Simulation summary

## InGaZnO₄ in the amorphous phase, In atom (bonded to 6 O at 2.16 to 2.23 Å), defect-free, quenched sample 2
r2SCAN meta-GGA results
remark: such values missed their lab check, which had only other elements; a learned potential made the glass; the sign means little, as η is near 1
¹¹⁵In C_Q: 73 MHz
η_Q: 0.93